compound; space group; method; result
1T-HfS₂; -; r²SCAN+D4; net magnetic moment 0.0 μB per atom
SrMgTaN₃; Cc, no. 9; DFT-r2SCAN; formation energy -1.3 eV per atom